DFT results

At the r2SCAN-D4//ωB97X-D3(BJ) level, gaseous WF5(NEtMe) (name: (ethylmethylamido)pentafluorotungsten) (remark: not checked against measurements) shows a vertical ionization energy of 9.71 eV, a vertical electron affinity of 1.78 eV, an adiabatic electron affinity of 2.20 eV and an anion vertical detachment energy of 2.52 eV.
At the rev-vdW-DF2//r2SCAN+rVV10 level, the etch step (*N)SiF3 + H2O(g) → *NH + SiF3(OH)(g) (H2O breaking the last Si-N back bond; once the site has reacted with 2 HF) on β-Si3N4(0001) with 6.0 OH and 6.0 NH per nm² (1.50 nm² cell) (remark: r2SCAN+rVV10 missed its lab check on barriers; the surface is metastable, as it has a lower form) shows an activation barrier (from the adsorbed state) of 1.41 eV, a transition-state energy (relative to the separated reactants) of 0.84 eV and a reverse barrier (from the adsorbed products) of 1.92 eV.
According to r2SCAN-D4//ωB97X-D3(BJ), gaseous WF3Cl3 (name: trichlorotrifluorotungsten) (remark: not checked against measurements) has a vertical ionization energy of 11.28 eV, an adiabatic ionization energy of 10.66 eV, a vertical electron affinity of 3.26 eV, an adiabatic electron affinity of 3.55 eV and an anion vertical detachment energy of 3.76 eV.
According to hybrid DFT (HSE06), polar o-phase ZrO2 with Si replacing 6.25% of the cations plane by plane, in adjacent cation planes normal to its b axis (fully relaxed (zero stress), Zr30Si2O64 supercell, single ferroelectric domain, Voigt axes 1 ∥ long lattice vector and 3 ∥ P counted from fluorite) (remark: not checked against measurements) has a piezoelectric constant d33 of -4.2 pm/V, a piezoelectric constant d31 of -5.7 pm/V, a piezoelectric constant d32 of -0.9 pm/V, a piezoelectric constant d15 of -7.6 pm/V, a piezoelectric constant d24 of 16.5 pm/V and a piezoelectric constant d33,f of a clamped film (along c) of -5.77 pm/V.
According to RPBE, O_i at the asymmetric 31° (-5 -3 4)/(-3 2 1) GB in θ-CuAl2 (MLFF-screened site, rank 3 out of 88 counting from the most stable, areal solute concentration 0.91 atoms/nm²) (remark: not checked against measurements) has a segregation energy from its most stable site in bulk CuAl2 (negative if bound) of 0.02 eV.
At the DFT (r2SCAN) level, an antimony substitutional on silicon (SbSi) in 4H-SiC (Wyckoff 2b site, 4-fold coordinated by C, mean neighbour distance 1.89 Å) shows a Bader charge of the Sb atom (defect charge +1) of 1.75 e.
According to DD-PBE0 on HSE06 geometries, the vacancy-magnesium pair (VZn–MgZn) in ZnO (charge +1, spin 3/2, about Cs symmetry, nucleus: Zn with 4 O at 1.94 to 2.00 Å, 2.0 Å from the atom with the most spin, mean of 2 alike, the higher in isotropic coupling's size of 2 such) has a quadrupole coupling eQVzz/h of ⁶⁷Zn of 16.6 MHz and a net spin on the atom (in its Voronoi cell) of 0.006 electrons.
According to r2SCAN+rVV10, the reaction C6H6N* + H2O → aniline + OH* at a full inhibitor layer of aniline (bound by aniline → C6H6N* + ½ H2; 4.5 per nm²) on clean (100)-oriented TiN surface (1.78 nm² supercell) has a H-N distance at the transition state (a bond that the reaction forms) of 1.33 Å, a O-H distance at the transition state (a bond that the reaction breaks) of 1.19 Å, a N-Ti distance at the transition state (a bond that the reaction breaks) of 2.13 Å, a lower bound on the transition state's imaginary frequency of 902 cm-1 and a zero-point correction to the transition-state energy (relative to the separated reactants) of 0.01 eV.
According to PBEsol on r2SCAN geometries, Bi interstitial in a-SiO2 (q = 0, average of the lowest-energy sites of the cells) (remark: not checked against measurements; a learned potential made the glass) has a solution energy (against bulk Bi) of 2.99 eV and a solution energy (against a free Bi atom) of 0.09 eV.
According to transition-state theory on r2SCAN+rVV10, the reaction [C2H5O]* + MoF6 → F* + [C2H5O]MoF5 at a full inhibitor layer of ethanol (bound by EtOH + OH* → C2H5O* + H2O; 5.4 per nm²) on amorphous Al2O3 with 7.2 OH/nm² (lateral cell area 1.11 nm², under 10 Pa of gas) (remark: not checked against measurements; a higher saddle may lie on the way; from a constrained structure, not a true saddle; one patch of a glass that a learned potential made; the slab has a lower form; with estimated vibrations) has a log10 of the net rate per site in s⁻¹, ignoring competing reactions (250 °C) of 2.6, a log10 of the net rate per site in s⁻¹, ignoring competing reactions (400 °C) of 1.7 and a log10 of the net rate per site in s⁻¹, ignoring competing reactions (550 °C) of 1.2.
According to RPBE ΔSCF on r2SCAN+rVV10 geometries, a surface Rh atom (bonded to 9 Rh, and to Br of the adsorbate; level with the adsorbate-free surface's top heavy atom; one of 3 alike) beside reacted HBr (split into Br (on Rh) and H (on Rh)) on pristine rhodium (111) substrate (surface concentration Γ = 1.01 nm⁻²) (remark: other products may be lower) has a core-level Rh 3d5/2 binding energy (from the Fermi level, calibrated to one measured line) of 306.88 eV and a core-level Rh 3d5/2 binding-energy shift (relative to the substrate's own line) of -0.34 eV.
At the detailed balance with unit sticking on RPBE//rev-vdW-DF2 level, atomic Br adsorbed on Si-terminated C49-TiSi2(021) (axes a < c < b) (remark: the same calculation in rev-vdW-DF2 missed its lab check on binding energies) shows a log10 of the desorption rate constant in s⁻¹ (200 °C) of -14.3, a log10 of the desorption rate constant in s⁻¹ (300 °C) of -9.4 and a log10 of the desorption rate constant in s⁻¹ (400 °C) of -5.9.